HSE06 ΔSCF on r²SCAN geometries gives a Zn atom (neighbours O at 1.87, 1.94, 2.01 and 2.14 Å; nearest metal Ga at 2.90 Å) in low-density a-InGaZnO4 (ρ = 5.53 g/cm³) (sample 6, generated by quenching, no defect introduced) (remark: not checked against measurements; a learned potential made the glass) a core-level Zn 2p binding-energy shift (relative to its element's mean in the defect-free film) of 0.35 eV.